DFT results

Hf3PTe3 (No. 11), Te_i^0, supercell of 28 atoms
functional: DFT (PBEsol)
electronic density of states near the Fermi level (within about 0.4 eV): 0.395 states/eV per atom

YScAs (P4/nmm), (101) surface, 3.6 Å film
functional: DFT (PBEsol)
WF: 3.50 eV

Cs2Lu2Bi2S (No. 139), V_S^0, 35-atom cell, μi = μi(pure element)
functional: r2SCAN+SOC
remark: doubtful: it includes the strain energy of another functional's geometry
ΔEf: 4.79 eV

Ti8N4O (No. 115), P_N (site 2 of 3), substitution level 1/8
functional: r2SCAN meta-GGA
substitutional energy: 3.66 eV

(100)-oriented Pb4SnTe5 surface (No. 71), film thickness 4.5 Å
functional: HSE03
ionisation energy: 4.79 eV

CoPd2 (C2/m), (100) surface, 4.8 Å film
functional: PBEsol+DMFT
highest long-lived on-site d-electron moment in the paramagnetic (PM) phase: 1.853 μ_B
maximum instantaneous local moment of a d shell: 2.005 μ_B
quasiparticle mass enhancement: 4.620

Na3PuO4 (No. 69), Ce_Pu, substitution level 1/4
functional: DFT (PBEsol)
substitutional energy: 0.24 eV

Ca3Pt3Cu (No. 63), V_Ca^0 (14-fold site), 42-atom cell, μi = μi(pure element)
functional: DFT (PBEsol)
ΔEf: 3.21 eV

Ti5MnRh6 (No. 10), V_Rh^0 (12-fold site), supercell of 24 atoms
functional: DFT-LDA
electronic density of states near the Fermi level (within about 0.4 eV): 0.984 states/eV per atom
spin polarization around the Fermi energy: -10.06 %
total magnetic moment per cell: 7.489 μ_B
largest on-site spin moment: 3.472 μ_B

SrMg2InSn (No. 107), Na_Sr, substitution level 1/9
functional: MACE-MPA-0 (machine-learned potential)
substitutional energy: 1.34 eV

K2NaIrH6 (No. 225), Pt_Ir, substitution level 1/4
functional: DFT (PBEsol)
substitutional energy: 0.68 eV

SnGe (No. 194)
functional: DFT (PBEsol)
electronic density of states near the Fermi level (within about 0.4 eV): 0.081 states/eV per atom

Hf2In (No. 11)
functional: r2SCAN meta-GGA
unit cell dimension a: 4.146 Å
lattice parameter b: 4.454 Å
lattice constant c: 7.356 Å
density ρ: 12.02 g/cm³
avg. NN distance rNN: 3.043 Å
mean nearest-neighbour (NN) distance of hafnium for a coordination number of 10: 3.116 Å

Na2CdTiO4 (No. 82)
functional: MS-PBEl
calculated electronic band gap: 3.21 eV

Sr3Al2SnO9 (No. 164)
functional: vdW-DF
electronic density of states near the Fermi level (within about 0.4 eV): 0.595 states/eV per atom

Be3CdZn2Te6 (No. 156)
functional: r2SCAN meta-GGA
unit cell dimension a: 4.189 Å
lattice constant c: 21.00 Å

(100)-oriented Mg5In2Ga surface (No. 139), film thickness 4.5 Å
functional: r2SCAN meta-GGA
surface energy σ: 0.64 J/m^2

Ag2GeSiTe4 (No. 42), Au_Ge, substitution level 1/4
functional: r2SCAN+D3(BJ)
remark: doubtful
substitutional energy: 0.07 eV

MoW5S3Te9 (No. 143), small pair separation
functional: r2SCAN+rVV10
closest separation of the Mo atom pair: 3.439 Å

CdZn3O4 (No. 121)
functional: DFT (PBEsol)
remark: doubtful: the gap is so narrow that the bands may be inverted
mh* (harmonic average over directions): 0.169 m₀

Ru2IrCo3 (No. 38), In_Ru (site 1 of 2), substitution level 1/12
functional: DFT (PBEsol)
substitutional energy: 0.75 eV

Ca2GeO4 (calcium orthogermanate) (No. 70), In_Ge, substitution level 1/4
functional: r2SCAN meta-GGA
total magnetic moment per cell: 1 μ_B
largest on-site spin moment: 0.196 μ_B

Ba2MgRuO6 (No. 225), Sn_Mg, substitution level 1/4
functional: BEEF-vdW
remark: not the ground state; doubtful: it includes the strain energy of another functional's geometry
substitutional energy: 1.64 eV

YWO4 (C2/c), (010) surface, 16.4 Å film
functional: SG4
remark: doubtful: it includes the strain energy of another functional's geometry
surface energy σ: 0.76 J/m^2